DFT results

Within HSE06 hybrid DFT, MgHg₅S₆ (R32) (at the lattice parameters of MgHg₅Se₆) is found to have a theoretical band gap of 0.58 eV.